Compound, Space group, Case, Theory, Remark, Result
ZrHf3O8, P-1, "Hf vacancy (V_Hf), Wyck. 2i, x/a = 0.22, y/b = 0.21, z/c = 0.48", HSE, further charges may be stable, (+2/+1) double donor level above the valence band 0.19 eV; (+2/+1) double donor level below the conduction band 5.32 eV; (+1/0) donor level above the valence band 0.65 eV; (+1/0) donor level below the conduction band 4.86 eV; (0/-4) transition level above the valence band 1.99 eV; (0/-4) transition level below the conduction band 3.52 eV
nickelpicromerite (K2Ni(SO4)2·6H2O), -, "(010) surface plane, O-terminated, with H beneath", r²SCAN+U, -, E − E_VBM of occupied surface states 0.25 eV; empty surface state depth below EC 0.19 eV; mean in-plane tensile surface stress 0.1 N/m
MgO, Fm-3m, Tm on Mg's site, r²SCAN with HSE06 band edges, further charges may be stable; 4f levels left out, (+1/0) donor level above the valence band 6.39 eV; (+1/0) donor level below the conduction band 0.15 eV
MnZn2Te3, Cc, "(010) surface plane, ZnMnTe2-terminated, with Zn2Te2 beneath, from the bulk band edges", r²SCAN+rVV10, -, VBM depth below vacuum 5.50 eV
KGeO(PO4), Pna21, "O vacancy, site 4a at 0.23 0.55 0.69, in the growth that favours it most", r²SCAN with HSE06 band edges, -, formation energy at the VBM for charge state +2 -4.41 eV; formation energy at the VBM for charge state +1 -1.23 eV; formation energy at the VBM for charge state 0 1.63 eV; formation energy at the VBM for charge state -1 6.03 eV; formation energy at the VBM for charge state -2 10.66 eV
UAu2Al, Pnma, "(100) surface, ending in U over Al", r²SCAN, -, sphere-integrated magnetisation of the outermost uranium atoms 2.73 Bohr magnetons
Hg2(AsO4)F, C2/c, "N on O's site, site 8f at 0.2 0.34 0.68", HSE, -, (0/-1) acceptor level above the valence band 1.47 eV; (0/-1) acceptor level below the conduction band 0.74 eV
SiP2O7, P6_3/m, substitutional B impurity at the Si site (B_Si), r²SCAN with HSE06 band edges, further charges may be stable, number of unpaired electrons (q = 0) 1; number of unpaired electrons (q = -1) 0.00
CuTiPSe5, P-1, "Pr on Cu's site, site 2i at 0.04 0.35 0.37", r²SCAN+rVV10 with HSE06 band edges, further charges may be stable, number of unpaired non-4f electrons (q = +2) 0.00; number of unpaired non-4f electrons (q = +1) 1
SnZn2SiP4, I-4, "Zn vacancy (V_Zn), Wyckoff 2c, x = 0, y = 0.5, z = 0.25", r²SCAN with HSE06 band edges, further charges may be stable, (+2/-2) transition level above the valence band 0.51 eV; (+2/-2) transition level below the conduction band 1.44 eV
Ra2SrSe3, P-3m1, La on Sr's site, r²SCAN+rVV10 with HSE06 band edges, -, (+1/0) donor level above the valence band 2.92 eV; (+1/0) donor level below the conduction band 0.04 eV
CaY2Se2S2, P2/m, "(10-1) surface, ending in half a plane of YS2 over Se, from the bulk band edges", HSE, -, VBM depth below vacuum 6.55 eV
AlGa7As8, F-43m, Al vacancy (V_Al), r²SCAN with HSE06 band edges, -, (-2/-3) triple acceptor level above the valence band 0.75 eV; (-2/-3) triple acceptor level below the conduction band 0.71 eV
Tl3BiCl6, P42/m, "(101) surface, ending in half a plane of Tl over Cl and Tl, from the bulk band edges", r²SCAN+rVV10, -, electron affinity (EA) 3.34 eV
alpha-TiNI, Pmmn, N vacancy (V_N), r²SCAN+rVV10 with HSE06 band edges, further charges may be stable, "E_ZPL (hole capture, initial charge +2) 0.29 eV; reorganization energy for hole capture by the q = +2 defect 0.41 eV; mean phonon energy ħω for hole capture at q = +2 48 meV; lower bound on the HR factor for hole capture at charge +2 8.5; classical hole capture barrier (q = +2) 0.01 eV"
V3IrO9, C2/c, "substitutional Si impurity at the vanadium site (Si_V), Wyck. 8f, x/a = 0.12, y/b = 0.1, z/c = 0.18", r²SCAN with HSE06 band edges, further charges may be stable, (0/-1) acceptor level above the valence band 0.45 eV; (0/-1) acceptor level below the conduction band 1.22 eV
scheelite-type KIO4, -, "substitutional F impurity at the O site (F_O), in equilibrium with the competing phases the host would decompose into", r²SCAN with HSE06 band edges, -, formation energy at the VBM for charge state +1 -1.53 eV; formation energy at the VBM for charge state 0 0.85 eV; formation energy at the VBM for charge state -1 3.52 eV
alpha-Al2O3, R-3c, Ti on Al's site, HSE, -, full width at half maximum of the emission band at 300 K for electron capture at charge +1 0.86 eV
ZnSiAsP, I212121, "interstitial H, in the growth that favours it most", r²SCAN with HSE06 band edges, -, formation energy (EF = Eg/2) 1.71 eV
In2Pd8Se, P4/mmm, "(101) surface plane, Pd-terminated, with Pd beneath and, on the other side, Pd-terminated, with In beneath", r²SCAN, -, average surface energy of the two slab faces 1.33 J/m^2; mean tensile surface stress τ (in-plane average) 1.0 N/m
MgGeTe2, R-3m, "N on Te's site, in the growth that favours it most", r²SCAN+rVV10 with HSE06 band edges, -, formation energy at the VBM for charge state 0 2.24 eV; formation energy at the VBM for charge state -1 2.24 eV
Sn3O4, P2_1/c, "substitutional C impurity at the O site (C_O), Wyckoff 4e, x = 0.23, y = 0.68, z = 0.5", r²SCAN+rVV10 with HSE06 band edges, -, number of unpaired electrons (q = +4) 0.00; number of unpaired electrons (q = +2) 0.00; number of unpaired electrons (q = +1) 1; number of unpaired electrons (q = 0) 0.00; number of unpaired electrons (q = -1) 1; number of unpaired electrons (q = -2) 0.00
gamma-TeO2, P2_12_12_1, "substitutional Al impurity at the Te site (Al_Te), in the growth limit that most favours this defect", r²SCAN with HSE06 band edges, further charges may be stable, formation energy at the VBM for charge state -1 3.64 eV; formation energy at the VBM for charge state -2 7.38 eV; formation energy at the VBM for charge state -3 10.79 eV
AuAgCl4, C2/c, electron self-trapping, r²SCAN+rVV10, -, energy gain of the trapped state over the delocalized state 0.12 eV; depth of the level below the bottom of the conduction band 0.57 eV; structural distortion energy ΔE_dist 0.45 eV; barrier height for site-to-site hopping 0.12 eV
Cu5O12P2, P-1, "(120) surface plane, terminated by half a layer of O, with O, half a layer of O and CuO2P beneath", r²SCAN, -, sphere-integrated magnetisation of the outermost copper atoms 0.10 Bohr magnetons
Sr4Rh, Cmce, -, r²SCAN+rVV10, -, calculated bandgap in the monolayer limit 0.00 eV
ZnInGaO4, R3m, "interstitial Li, in the growth that favours it most", r²SCAN with HSE06 band edges, -, formation energy at the VBM for charge state +1 -1.70 eV; formation energy at the VBM for charge state 0 1.28 eV
zinc-blende SiGe, F-43m, "B on Si's site next to Sb on Si's site, an ordered alloy", HSE, shallow levels aren't counted, charge state with the lowest formation energy at every EF in the gap 0 e
Al2Pd3Sr, P6/mmm, "(10-10) surface plane, Al-terminated, with 2 Pd beneath and, on the other side, SrPd-terminated, with Al beneath", r²SCAN, -, average surface energy of the two slab faces 1.28 J/m^2; mean tensile surface stress τ (in-plane average) 1.6 N/m
Ir2Nb5Ti, P-4m2, "(110) surface plane, TiNb-terminated, with 2 Nb beneath", r²SCAN, -, work function Φ 3.88 eV
MgBeS2, I-42d, interstitial Mg, HSE, further charges may be stable, (+2/+1) double donor level above the valence band 3.73 eV; (+2/+1) double donor level below the conduction band 0.45 eV
Sc2Se2S, C2/m, electron self-trapping, r²SCAN, no self-trapped carrier was found, energy gain of the trapped state over the delocalized state 0.00 eV